Computed values

When epsilon-dititanium nitride (space group P4$_{2}$/mnm, No. 136) (J ⟂ [100] within the (001) surface plane, single crystal, Fuchs-Sondheimer-type diffuse surfaces with p = 0) is calculated with r2SCAN + a Boltzmann size-effect model (remark: not checked against measurements; its bulk resistivity comes from a calculation that missed its lab check), the ρ$_{film}$ (5 nm, 295 K) is 61.4 μΩ-cm, the ρ$_{film}$ (10 nm, 295 K) is 49.3 μΩ-cm and the ρ$_{film}$ (20 nm, 295 K) is 43.1 μΩ-cm.
We ran HSE06 on the Na$_\text{B}$ defect in h-boron nitride (space group P6$_{3}$/mmc, No. 194) (remark: a charge may not be stable) and found that its zero-phonon line (ZPL) for electron capture at q = 0 is 2.85 eV, its Franck–Condon shift for electron capture at charge 0 is 0.67 eV, its mean phonon energy of the q → q − 1 electron-capture transition with q = 0 is 106 meV, its classical ΔE$_{b}$ for nonradiative electron capture at charge 0 is 1.76 eV, its peak emission energy E$_{em}$ for electron capture at charge 0 (if radiative) is 2.18 eV and its free-to-bound emission linewidth at 300 K (electron capture in charge state 0) is 0.64 eV.
We ran RPBE-D3//r2SCAN+rVV10 on SiHMe3 adsorbed on hydroxylated α-Al2O3(0001), with 15.3 bridging OH per nm² (undissociated, 0.73 molecules/nm²) (remark: not checked against measurements) and found that its adsorption energy (negative if bound) is -0.48 eV.
We ran r2SCAN (VASP) on Be_Al at the (111) intrinsic stacking fault in aluminum (Al) (space group Fm$\bar{3}$m, No. 225) (bulk site taken as the zero of energy) (remark: not checked against measurements) and found that its site energy at 1.2 Å from the fault center (hexagonal stacking) is 0.042 eV, its site energy at 3.5 Å from the fault center (cubic stacking) is 0.029 eV, its site energy at 5.8 Å from the fault center (cubic stacking) is -0.006 eV and its site energy at 10.4 Å from the fault center (cubic stacking) is -0.002 eV.
We ran HSE06 on r2SCAN geometries on an In atom (with a share of the trapped electrons; neighbours O at 2.02, 2.23, 2.50 and 2.57 Å; H at 2.39 Å; nearest metal Zn at 2.46 Å; 1.86 Å from the defect) at an O vacancy holding one H (charge -1; as H on metal; the missing O was bonded to 1 In, 1 Ga and 2 Zn; nearest metals In at 1.9 Å, Ga at 1.9 Å, Zn at 2.4 Å, Zn at 2.4 Å and Zn at 3.4 Å) in amorphous oxide with a metal composition of In:Ga:Zn = 2:1:3 (remark: such values missed their lab check, which had only other elements; a learned potential made the glass; it may ionize in a larger cell; metals trap two of the electrons, and in HSE06 such forms are almost never as stable as charge +1) and found that its ¹¹⁵In quadrupolar coupling constant C_Q is -595 MHz and its electric field gradient asymmetry parameter is 0.46.
When NO* dissociation to N* and O* on the Cu(111) surface is calculated with rev-vdW-DF2 (remark: not checked against measurements), the Δ$_{r}$E for separately adsorbed species is -0.16 eV.
When the Co$_\text{i}$ defect in zinc blende cadmium sulphide (space group F$\bar{4}$3m, No. 216) (each chemical potential set to the energy per atom of the pure element) is calculated with rev-vdW-DF2 with HSE06 band edges (remark: a lower state may be missing; not checked against measurements), the formation energy ΔE$_{f}$ with the Fermi level at the center of the bandgap is 1.65 eV and the favored charge state for the Fermi level at the gap center is 2 e.
We ran HSE06-D3(BJ)//r2SCAN+rVV10 on the reaction [C2H5O]* + Ru(tmm)(CO)3 → [C2H5O]Ru(tmm)(CO)2* + CO (Ru(tmm)(CO)3 = tricarbonyl(trimethylenemethane)ruthenium) at a full inhibitor layer of ethanol (bound by EtOH + OH* → C2H5O* + H2O; 5.6 per nm²) on Cu$_{2}$O(100) with 5.6 bridging OH per 100 Å² (model for the native oxide on copper) (surface cell area 1.43 nm²) (remark: not checked against measurements; from a constrained structure, not a true saddle) and found that its transition-state energy relative to the separated reactants is 4.05 eV and its transition-state energy relative to the adsorbed state is 4.48 eV.